When niobium at the germanium position in zinc-blende GeSi (ordered structure, charge state -1, 2 unpaired electrons, free-carrier scattering neglected, defect concentration 1 × 10²⁰ cm⁻³) is calculated with r2SCAN + T-matrix and Boltzmann transport (remark: this method missed its lab check on dopants that give free carriers; leaves out scattering by the defect's spin or reorientation; the real, disordered material conducts heat much less well), the lattice thermal conductivity at 200 K is 68.0 W/(m K), the lattice thermal conductivity at 400 K is 40.3 W/(m K) and the lattice thermal conductivity at 600 K is 30.3 W/(m K). When the nearest metal to an H on metal at an O vacancy holding one H (charge -1; with two electrons trapped on metals) in InGaZnO4 (amorphous) is calculated with r²SCAN (remark: such values missed their lab check; a learned potential made the glass; most sites may ionize in a larger cell; some sites include a lasting rearrangement of the glass; most sites are probably less stable than at charge +1), the size of the quadrupole coupling C_Q of ⁷¹Ga (mean over 18 sites where that is Ga) is 21.2 MHz, the size of the quadrupole coupling C_Q of ⁷¹Ga (lowest of 18 sites where that is Ga) is 7.9 MHz, the size of the quadrupole coupling C_Q of ⁷¹Ga (highest of 18 sites where that is Ga) is 34.1 MHz, the scatter (1σ) of the size of the quadrupole coupling C_Q of ⁷¹Ga (over 18 sites where that is Ga) is 7.2 MHz, the size of the quadrupole coupling C_Q of ⁷¹Ga (mean over the 11 sites where it's bonded to 3 O and 1 H) is 20.4 MHz and the size of the quadrupole coupling C_Q of ⁷¹Ga (mean over the 6 sites where it's bonded to 4 O and 1 H) is 23.2 MHz. When one impact of a neutral 25 eV Ar atom on rearranged form of amorphous SiO2 with F (incident along the normal, aimed at a point 0.1 Å from the middle of the widest gap between the top atoms, on a line that passes 1.84 Å from F 0.5 Å below the top and 1.56 Å from O 1.2 Å below the top, slab at 0 K, at the moment of the greatest force on the projectile) is calculated with RPBE on r2SCAN geometries (remark: not checked against measurements; one trajectory, not a mean; a learned potential made the glass), the potential energy (relative to the slab at rest and the projectile far away) is 12.96 eV. When germanium at the cerium position in ceria (ceric oxide) [Fm-3m] (atoms exchanged with reservoirs of the pure elements) is calculated with rev-vdW-DF2 with HSE06 band edges (remark: not checked against measurements), the formation energy with Fermi level in mid gap is 7.47 eV and the most stable charge with Fermi level in mid gap is 0.00 e. When H2 adsorbed on a-TiO2 (4.1 OH/nm²) bearing O-MoOF3* from O-H* + MoOF4 → O-MoOF3* + HF (surface cell area 1.46 nm²) is calculated with r2SCAN+rVV10 (remark: one patch of a glass that a learned potential made; the reference surface relaxed to a lower form), the change in the cell's dipole moment on adsorption (positive if its positive end points outward) is 0.05 e Å, the zero-point correction to the adsorption energy is 0.09 eV and the harmonic entropy of adsorption (250 °C, 1 bar) is -92 J/(mol K). When a free-standing 0.18 nm thick (010) film of platinum monosilicide [Pnma] (1 monolayer, 300 K, transport along [001]) is calculated with RPBE on rescaled r2SCAN geometries (remark: not checked against measurements; as cut, the layer is separate chains rather than a bonded sheet; partly reconstructed from the ideal cut), the ballistic conductance per width (Fermi level shifted by -0.2 eV) is 1.41 G₀/nm, the ballistic conductance per width (Fermi level shifted by -0.1 eV) is 0.838 G₀/nm, the ballistic conductance per width (Fermi level shifted by +0.1 eV) is 0.367 G₀/nm and the ballistic conductance per width (Fermi level shifted by +0.2 eV) is 0.579 G₀/nm. We ran HSE06 on the complex formed by a silicon-on-nitrogen antisite defect and a missing nitrogen atom in beta-trisilicon tetranitride [P63/m] (charge -1, spin 1/2, on the N site with 3 Si at a mean 1.74 Å and the N site with 3 Si at a mean 1.74 Å, about C1 symmetry, nucleus: Si with 3 Si at 2.17 to 2.21 Å, part of the defect, 2.54 Å from the atom with the most spin) (remark: this charge is never the stable one) and found that its net spin on the atom (in its Voronoi cell) is 0.102 electrons, its net s spin on the atom (in its PAW sphere) is 0.017 electrons, its net p spin on the atom (in its PAW sphere) is 0.006 electrons and its net d spin on the atom (in its PAW sphere) is 0.014 electrons. When gaseous TeBr(NH2) (name: amidobromotellurium) is calculated with B2GP-PLYP-D3(BJ)//ωB97X-D3(BJ) (remark: not checked against measurements), the vertical ionization energy is 8.41 eV, the adiabatic ionization energy is 8.20 eV, the vertical electron affinity is 0.30 eV, the adiabatic electron affinity is 1.53 eV and the anion vertical detachment energy is 2.57 eV. When gallium at the carbon position in 3C-carborundum is calculated with HSE06 (remark: not checked against measurements), the transition level above valence band (+2/+1) is 0.76 eV, the transition level below conduction band (+2/+1) is 1.46 eV, the transition level above valence band (+1/0) is 1.18 eV, the transition level below conduction band (+1/0) is 1.05 eV, the transition level above valence band (0/-1) is 1.65 eV and the transition level below conduction band (0/-1) is 0.58 eV. In experiments on SiC (3C, F-43m), the defect level above the valence band is 343 meV, or 0.343 eV (for Ga, acceptor, photoluminescence) and the defect level above the valence band is 0.344 eV (for Ga, 300 K, acceptor). When the surface reaction CHCHO_ads → C2H2_ads + O_ads on single-crystal Ru(10-11) is calculated with rev-vdW-DF2, the C-O distance in the transition state (breaking bond) is 1.79 Å, the magnitude of the transition state's imaginary frequency (rigid slab) is 453 cm-1, the net Bader charge on the adsorbate in the transition state is -1.05 e and the zero-point correction to the forward barrier is -0.08 eV. When the reaction TiI4* + SiCl3* → TiI3* + SiCl3I* on Si-terminated C49-TiSi2(021) (axes a < c < b) is calculated with RPBE//rev-vdW-DF2 (remark: the surface itself rearranges; close to its periodic image, so may depend on the cell's size; further bonds break past the saddle), the activation barrier from the separately adsorbed reactants is 1.02 eV. We ran DD-RSH-CAM on sulfur at the oxygen position in body-centered tetragonal niobium(IV) oxide [I41/a] (16f position, CN = 3 (Nb), average neighbour distance 2.04 Å) (remark: this charge state isn't settled) and found that its distance from the S atom to its nearest neighbour, Nb (charge +2) is 2.35 Å, its displacement of the S atom from the lattice site (charge +2) is 0.12 Å, its distance from the S atom to its nearest neighbour, Nb (charge 0) is 2.35 Å and its displacement of the S atom from the lattice site (charge 0) is 0.12 Å. We ran LAK on r2SCAN geometries on an O atom (bonded to 3 In and 1 Zn; 3.97 Å from the defect) at an O vacancy (charge +2; the missing O was bonded to 2 In, 1 Ga and 1 Zn; nearest metals Ga at 2.3 Å, In at 2.3 Å, In at 2.5 Å, Zn at 2.7 Å and In at 3.6 Å) in amorphous In-Ga-Zn oxide (In:Ga:Zn = 4:1:1) (remark: such values missed their lab check; a learned potential made the glass; includes a lasting rearrangement of the glass) and found that its quadrupole coupling C_Q of ¹⁷O is 1.33 MHz. We ran HSE06 on r2SCAN geometries on a Ga atom (bonded to 5 O; to 4 O without the defect; 2.77 Å from the defect) at interstitial H (charge +1; as a hydroxyl; nearest metals Zn at 2.3 Å, Zn at 2.3 Å, Zn at 2.7 Å, Zn at 2.7 Å and Ga at 2.8 Å) in amorphous In-Ga-Zn oxide (In:Ga:Zn = 2:1:3) (remark: such values missed their lab check; a learned potential made the glass) and found that its quadrupole coupling C_Q of ⁷¹Ga is 13.3 MHz. We ran r2SCAN ΔSCF on r2SCAN+rVV10 geometries on an I atom (bonded to C, and to 2 Mo of the surface) of intact adsorbed EtI on 0.5 ML O(3-fold hollow)/Mo(110)-(2×1) (adsorbed at an areal density of 0.89/nm²) (remark: its lab check passed, but had no case like this) and found that its core-level I 3d5/2 binding energy (from the Fermi level, calibrated to one measured line) is 620.54 eV. When CH3NHC_ads on tungsten (110) is calculated with optB88-vdW//rev-vdW-DF2 (remark: the same calculation in rev-vdW-DF2 missed its lab check), the formation energy (against CH4(g), NH3(g) and H2(g)) is 0.93 eV. We ran HSE06 ΔSCF on r2SCAN+rVV10 geometries on a C atom (bonded to 3 H and C; one of 6 alike) of gaseous tris(acetylacetonato)rhodium (Rh(acac)3) (isolated molecule) (remark: its lab check passed, but lacked some of these elements) and found that its core-level C 1s binding energy (from the vacuum level, calibrated to one measured line) is 290.42 eV and its core-level C 1s binding-energy shift (relative to C bonded to 4 H in gaseous CH4) is -0.42 eV. When the reaction O-H* + Hf(NMe2)4 → O-Hf(NMe2)3* + HNMe2 (Hf(NMe2)4 = tetrakis(dimethylamido)hafnium) at a full inhibitor layer of acetylacetone (enol) (bound by Hacac + OH* → C5H7O2* + H2O; 3.3 per nm²), less one molecule per cell, on amorphous HfO2 with 6.7 OH/nm² (1.19 nm² slab cell, gas phase at 10 Pa) is calculated with transition-state theory on optB88-vdW//r2SCAN+rVV10 (remark: not checked against measurements; a surface atom is drawn up, over an unknown barrier; an unconfirmed saddle; one patch of a glass that a learned potential made; with estimated vibrations), the log10 of the net rate per site in s⁻¹, ignoring competing reactions (150 °C) is -11.3, the log10 of the net rate per site in s⁻¹, ignoring competing reactions (250 °C) is -10.4 and the log10 of the net rate per site in s⁻¹, ignoring competing reactions (350 °C) is -9.8. We ran scalar-relativistic Hartree-Fock on the isolated neutral Sb–La diatomic system (lowest electronic state found, relative to the separated-atom limit) (remark: not checked against measurements) and found that its interaction energy (1.4 Å apart) is 77.23 eV, its interaction energy (1.5 Å apart) is 54.86 eV, its interaction energy (1.6 Å apart) is 38.76 eV, its interaction energy (1.8 Å apart) is 19.27 eV, its interaction energy (2 Å apart) is 8.808 eV and its interaction energy (2.2 Å apart) is 3.567 eV. When ruthenium at the titanium position in Ti2AlC [P63/mmc] is calculated with r²SCAN, the Bader charge of Ru is -0.61 e, the magnetic moment of Ru is 0.0 μB, the relaxation volume is -6.5 Å³ and the shortest Ru-C distance is 2.13 Å. We ran r2SCAN-D4//ωB97X-D3(BJ) on the gas-phase dissociative ionization e⁻ + Si(nPr)F2 → SiF2⁺ + nPr + 2 e⁻ (remark: not checked against measurements) and found that its thermochemical threshold energy at 0 K is 12.20 eV. When gaseous CHBr (name: bromomethylene) is calculated with ωB97X-D3(BJ) (remark: a ground state's spin is unsure), the Hirshfeld charge on the C atom is -0.10 e, the Hirshfeld charge on the H atom is 0.05 e and the Hirshfeld charge on the Br atom is 0.05 e. We ran r²SCAN on the (11-26)[1-100] symmetric tilt grain boundary in hcp Zr (remark: r2SCAN puts another bulk phase lower; a lower structure may exist; may depend on the cell's size) and found that its radius of the largest interstitial hole, to the nearest nucleus is 2.38 Å. We ran PBEsol on HSE06 geometries on the model's 2 Si atoms bonded to two Si, one H and one O in the Si in a stack of HfO2/SiO2 on Si(001) (model 2) (remark: atoms' shifts narrowly missed their lab check; one small model of the interface; the frozen core made Si's shifts 12% too large in test molecules) and found that its mean initial-state Si 2p binding-energy shift (relative to the mean line inside the Si) is 0.34 eV, its lowest initial-state Si 2p binding-energy shift (relative to the mean line inside the Si) is 0.25 eV and its highest initial-state Si 2p binding-energy shift (relative to the mean line inside the Si) is 0.43 eV. When the gas-phase dissociative ionization e⁻ + VO2(OH) → VO(OH) + O⁺ + 2 e⁻ is calculated with ωB97M-V//ωB97X-D3(BJ) (remark: not checked against measurements; unsure, as CCSD(T) disagrees), the thermochemical threshold energy at 0 K is 19.04 eV. We ran ωB97M-V//ωB97X-D3(BJ) on gaseous ZnMe(NMe2) (name: (dimethylamido)(methyl)zinc) (remark: not checked against measurements) and found that its vertical ionization energy is 7.54 eV. When an isolated pair of neutral Re and Pb atoms (lowest electronic state found, relative to the separate atoms) is calculated with scalar-relativistic ωB97M-V (remark: not checked against measurements; lacks spin-orbit coupling, which matters here), the interaction energy (2 Å apart) is 3.662 eV, the interaction energy (2.2 Å apart) is 0.241 eV and the interaction energy (2.4 Å apart) is -1.016 eV. When the gas-phase reaction AlCl2(StBu) → AlCl2(SH) + Me2C=CH2 is calculated with CCSD(T)//PBE0-D3(BJ) (remark: not checked against measurements), the reaction enthalpy at 298 K is 69.6 kJ/mol. We ran PBEsol on the open step along [11-2] on the (111) surface of elemental rhodium [Fm-3m] (non-reconstructed (465) vicinal slab, 1 ML step height, 13.3 Å terrace width) and found that its lowering of the step energy by relaxation (per period) is 146 meV, its number of missing neighbours per period (within 3.20 Å, beyond the terraces') is 4, its step period is 4.62 Å and its step height is 2.18 Å. When the gas-phase dissociative ionization e⁻ + RuMe(CO) → Ru(CO)⁺ + CH3 + 2 e⁻ is calculated with ωB97M-V//ωB97X-D3(BJ) (remark: not checked against measurements), the thermochemical threshold energy at 0 K is 9.68 eV. When the reaction [C5H7O2]* + MoO2Cl2 → Cl* + [C5H7O2]MoO2Cl* at a full inhibitor layer of acetylacetone (enol) (bound by Hacac + OH* → C5H7O2* + H2O; 3.6 per nm²) on amorphous Al2O3 with 7.2 OH per nm² (1.11 nm² cell, gas at 10 Pa) is calculated with transition-state theory on r2SCAN+rVV10 (remark: not checked against measurements; from a constrained structure, not a true saddle; one patch of a glass that a learned potential made; the slab has a lower form; with estimated vibrations), the log10 of the prefactor of the reaction from the adsorbed state in s⁻¹ (400 °C) is 12.1 and the log10 of the rate constant of the reaction from the adsorbed state in s⁻¹ (400 °C) is 3.9. We ran HSE06 on r2SCAN geometries on an O atom (bonded to 2 In, 1 Ga and 1 Zn; to 1 In, 1 Ga and 1 Zn without the defect; 3.93 Å from the defect) at an O vacancy holding one H (charge -1; as H on metal; the missing O was bonded to 2 In and 2 Ga; nearest metals In at 2.0 Å, In at 2.3 Å, Ga at 2.3 Å, Ga at 2.3 Å and In at 2.9 Å) in amorphous indium gallium zinc oxide with an atomic ratio of In:Ga:Zn = 3:2:1 (remark: such values missed their lab check; a learned potential made the glass; it may ionize in a larger cell; metals trap two of the electrons, and in HSE06 such forms are almost never as stable as charge +1; the sign means little, as η is near 1) and found that its quadrupole coupling C_Q of ¹⁷O is 2.34 MHz.